Calculated properties

- Si(111) with a single hydrogen atom chemisorbed on each first-layer silicon atom, etch step (*Si)3Si• + IF5(g) → (*Si)3SiF + IF4(g) (the dangling bond taking F from IF5), 1.15 nm² supercell: r2SCAN+rVV10 (remark: its k-points omit Γ, so the gap may be too wide) lowest unoccupied level of the slab (after the step, with any gaseous product gone, relative to vacuum) -3.83 eV
- Ge(111) with a single hydrogen atom chemisorbed on each first-layer germanium atom, etch step (*Ge)GeH2Cl + HF(g) → *GeH + GeH2ClF(g) (HF breaking the last Ge-Ge back bond), 1.25 nm² supercell: r2SCAN+rVV10 (remark: its k-points omit Γ, so the gap may be too wide) lowest unoccupied level of the slab (after the step, with any gaseous product gone, relative to vacuum) -3.20 eV